First-principles data

- Rb4CdP2 (R-3m): r2SCAN lowest optical phonon at the zone centre (negative if imaginary) 37.98 cm⁻¹, mean lattice thermal conductivity at 300 K 0.968 W/(m K), lattice thermal conductivity across the c axis at 300 K 1.015 W/(m K), lattice thermal conductivity along the c axis at 300 K 0.875 W/(m K), mean lattice thermal conductivity at 300 K with a single isotope of each element 0.972 W/(m K)